Simulation summary

an O vacancy with added H near the interface of amorphous Al2O3 on SnO(001), 2.7 Å into the SnO from interface 1 by HISS (remark: one site in one model; shallow levels aren't counted; the passivant doesn't stay bonded at the defect; includes a wider rearrangement of the stack; its depth differs with its charge) => stable charge across the gap of SnO 3 e